At the transition-state theory with Eckart tunneling on r2SCAN-D4//ωB97X-D3(BJ) level, the gas-phase protolysis TaH(CH3O)4 + H2 → TaH2(CH3O)3 + CH3OH (remark: the same calculation in ωB97M-V missed its lab check on rates) shows a log10 of the high-pressure-limit rate constant (cm³ molecule⁻¹ s⁻¹) at 100 °C of -28.7, a log10 of the high-pressure-limit rate constant (cm³ molecule⁻¹ s⁻¹) at 200 °C of -25.2, a log10 of the high-pressure-limit rate constant (cm³ molecule⁻¹ s⁻¹) at 300 °C of -22.9 and a log10 of the high-pressure-limit rate constant (cm³ molecule⁻¹ s⁻¹) at 400 °C of -21.3.
At the transition-state theory with Eckart tunneling on PBE0-D3(BJ)//ωB97X-D3(BJ) level, the metathesis reaction Sn(C2H5)Cl3 + Zn(C2H5)2 → Sn(C2H5)2Cl2 + Zn(C2H5)Cl in the gas phase (remark: not checked against measurements) shows a log10 of the high-pressure-limit rate constant (cm³ molecule⁻¹ s⁻¹) at 100 °C of -19.5, a log10 of the high-pressure-limit rate constant (cm³ molecule⁻¹ s⁻¹) at 200 °C of -18.8, a log10 of the high-pressure-limit rate constant (cm³ molecule⁻¹ s⁻¹) at 300 °C of -18.4 and a log10 of the high-pressure-limit rate constant (cm³ molecule⁻¹ s⁻¹) at 400 °C of -18.1.
At the transition-state theory with Eckart tunneling on PW6B95-D3(BJ)//ωB97X-D3(BJ) level, the gas-phase ligand-exchange reaction Co(acac)2 + SiCl4 → Co(acac)Cl + SiCl3OC(CH3)(CHC(CH3)(O)) (acac: acetylacetonate) (remark: not checked against measurements) shows a log10 of the high-pressure-limit rate constant (cm³ molecule⁻¹ s⁻¹) at 100 °C of -19.3, a log10 of the high-pressure-limit rate constant (cm³ molecule⁻¹ s⁻¹) at 200 °C of -18.4, a log10 of the high-pressure-limit rate constant (cm³ molecule⁻¹ s⁻¹) at 300 °C of -17.8 and a log10 of the high-pressure-limit rate constant (cm³ molecule⁻¹ s⁻¹) at 400 °C of -17.3.
At the transition-state theory with Eckart tunneling on PBE0-D3(BJ)//ωB97X-D3(BJ) level, the metathesis reaction SiHCl(CH3)2 + SiH4 → SiH2ClCH3 + SiH3CH3 in the gas phase (remark: not checked against measurements) shows a log10 of the high-pressure-limit rate constant (cm³ molecule⁻¹ s⁻¹) at 100 °C of -50.2, a log10 of the high-pressure-limit rate constant (cm³ molecule⁻¹ s⁻¹) at 200 °C of -42.6, a log10 of the high-pressure-limit rate constant (cm³ molecule⁻¹ s⁻¹) at 300 °C of -37.6 and a log10 of the high-pressure-limit rate constant (cm³ molecule⁻¹ s⁻¹) at 400 °C of -34.0.